compound	case	method	remark	shift in the top-interface electron SBH from the unmodified interface's [eV]
short-circuited Ru(0001)/Hf₀.₅Zr₀.₅O₂(111)/Ru(0001) capacitor with a polar Pca2_1 film	6-cation-layer film, cation-ordered, strained hcp Ru electrodes matching the film, abrupt single domain, cubic fluorite taken as zero polarization, Nb in place of Ru in the top electrode's first plane, the top interface at the tail of P	LDA on r2SCAN+rVV10 geometries	not checked against measurements	-0.76
a shorted capacitor of wurtzite Al0.67Sc0.33N (0001) between Mo(110) electrodes	8 cation planes thick, ordered alloy with zigzag chains of the rarer cation, bcc Mo strained to fit the film, abrupt single-domain model, with Ta in place of the metal of the electrode's first plane at its top interface, polarized toward the top interface	TASK on r2SCAN+rVV10 geometries	not checked against measurements	0.06
short-circuited TiN(111)/Hf₀.₅Zr₀.₅O₂(001)/TiN(111) capacitor with a polar Pca2_1 film and Ti-terminated electrodes	8 cation planes (ordered alloy), rock-salt TiN under strain to fit the film, abrupt single-domain interfaces, polarization taken relative to cubic fluorite, Ta for the metal of the electrode's first plane at the top interface, polarized toward the top interface	PBEsol on r2SCAN+rVV10 geometries	not checked against measurements; the reference film became distorted at an interface	0.79